Calculated properties

HISS run on O vacancy near the interface of HfO2/SiO2 on Si(001) (model 2), depth 0.3 Å into a-HfO₂ from the second SiO₂–HfO₂ interface (interface 3), bonded to 3 Hf (remark: one site in one model; a metastable level in HSE06; the same calculation in HSE06 missed its lab check) finished: thermodynamic charge-state transition energy (+1/0) from the top of the silicon valence band = 0.85 eV
TASK run on a regular Si-Si bond with added N near the interface of SiO2 on Si(001), 0.2 Å into the amorphous SiO2 from interface 2 (remark: one site in one model; the defect moves or rebonds away from this site; the same calculation in HSE06 missed its lab check) finished: thermodynamic charge-state transition energy (+1/0) from the top of the silicon valence band = 0.29 eV